Within r²SCAN, SnZrCu<sub>2</sub> (space group #194) is found to have a volume of 16.8 Å³ per atom. InGa2N3 (space group Cmc21) was studied in HSE, where its computed least direct gap equals 2.19 eV, its computed band gap with spin-orbit coupling equals 2.19 eV, its density equals 6.52 g/cm³ and its energy above competing phases equals 38 meV/atom.